Calculated properties

DFT-PBEsol run on PtPdGeSi [No. 31] finished: mean distance from Pd to its 10 nearest neighbours = 2.693 Å